We ran HSE06 hybrid DFT on an N vacancy near the interface of SiO2 on Si3N4 (model 2) (3-coordinated site (all Si) in amorphous Si₃N₄, 4.9 Å away from interface 2) (remark: one site in one model; a metastable level; the glass itself may hold the carrier; the carrier is trapped on other atoms nearby; its rebonding leaves an atom further out short of a bond; this method missed its lab check; includes rebonding) and found that its vertical CTL (+2 → +1) referenced to the VBM of a-Si₃N₄ is 3.58 eV, its Franck-Condon shift in the final state of the +2 → +1 charge transition is 2.66 eV, its vertical CTL (+1 → +2) referenced to the VBM of a-Si₃N₄ is -0.89 eV, its Franck-Condon shift in the final state of the +1 → +2 charge transition is 1.82 eV and its offset ΔQ of the potential energy minima in the configuration coordinate diagram, +2/+1 is 15.5 amu^½ Å.

When nitrogen vacancy near the a-Al₂O₃/a-Si₃N₄ interface (2-coordinated site (all Si) in amorphous Si₃N₄, 4.1 Å away from interface 2) is calculated with HSE06 hybrid DFT (remark: one site in one model; a metastable level; the glass itself may hold the carrier; its rebonding leaves an atom further out short of a bond; not converged with the cell's size; this method missed its lab check), the vertical CTL (+3 → +2) referenced to the VBM of a-Si₃N₄ is 2.48 eV, the Franck-Condon shift in the final state of the +3 → +2 charge transition is 1.89 eV and the offset ΔQ of the potential energy minima in the configuration coordinate diagram, +3/+2 is 3.6 amu^½ Å.